When ZrSi6C4Ge3 (R3m) is calculated with LDA, the E_form is 0.07 eV atom⁻¹.